RPBE on r²SCAN geometries predicts that Re dissolved in ruthenium aluminide (RuAl) (No. 221) (chemical potentials bounded by the elemental phases or spontaneous vacancy formation, competing compounds not considered) (remark: the same calculation in r2SCAN missed its lab check; this route is in doubt) has an equilibrium activation energy for diffusion by the Ru vacancy mechanism, relative to its most stable site (Ru-rich limit) of 5.15 eV, an equilibrium E_a for Al-vacancy-assisted diffusion from the ground-state site, Ru-rich of 6.46 eV, an equilibrium E_a for Ru-vacancy-assisted diffusion from the ground-state site, Al-rich of 2.34 eV and an equilibrium activation energy for diffusion by the Al vacancy mechanism, relative to its most stable site (Al-rich limit) of 8.73 eV.
DFT-HSE06 gives Er on Ga's site in GaAl3P4 (P-43m) (an ordered alloy, with the pure elements as reservoirs) (remark: the guest's 4f shell is frozen; not checked against measurements) an E_form (E_F at midgap) of -0.44 eV, a q minimizing the formation energy E_f(q) at E_F = E_g/2 above the VBM of 0.00 e and a formation energy in the 0 charge state with the Fermi level at the valence band maximum of -0.44 eV.
DFT-r2SCAN predicts that interstitial B at the Σ5 (210)[001] symmetric tilt grain boundary in CsCl-type NiAl (1 B atom per 0.37 nm² of GB, loaded normal to the GB at 0 K, lateral dimensions fixed, 88-site bicrystal, minimum width 5.7 Å, GB spacing 14 Å, strain relative to the clean bicrystal length, tension positive) (remark: not fully relaxed) has an axial stress at an applied strain of 15% of 12.6 GPa, an axial stress at an applied strain of 18% of 11.8 GPa and an axial stress at an applied strain of 21% of 12.5 GPa.
r²SCAN on r²SCAN+rVV10 geometries predicts that a C atom (in C5HF6O2, which has no bond to the surface; bonded to O and 2 C; one of 2 alike) of reacted hexafluoroacetylacetone (enol) (split into C5HF6O2 (with no bond to the surface) and H (on O)) on GaN(0001), with OH on three in four of the top Ga atoms and H2O on the rest (coverage 0.95 per nm²) (remark: the slab has an unscreened polarization field; the surface is metastable, as it has a lower form; other products may be lower) has a ground-state partial charge on C from Bader analysis of 0.94 e.